Computed values

crystal & system & method & remark & isotropic ⁶⁹Ga hyperfine coupling a [MHz] & axial ⁶⁹Ga hyperfine coupling b (A∥ = a + 2b) [MHz] \\
\hline
wurtzite gallium nitride & Cd replacing Ga neighboring Sn replacing Ga (Cd$_{\mathrm{Ga}}$–Sn$_{\mathrm{Ga}}$), charge +1, spin 1/2, about Cs symmetry, nucleus: Ga with 4 N at 1.92 to 1.98 Å, 5.2 Å from the atom with the most spin, mean of 2 alike & r²SCAN on HSE06 geometries & the isotropic part lacks core polarization; in a test radical the isotropic part was over 25% off the all-electron value & -20.3 & 2.75 \\